DFT results

WC predicts that cubic Ba6SnGeO2 [No. 225] (remark: doubtful: it includes the strain energy of another functional's geometry) has a mixing enthalpy with respect to Pm-3m Ba3SnO and Pm-3m Ba3GeO of 2.408 meV atom⁻¹.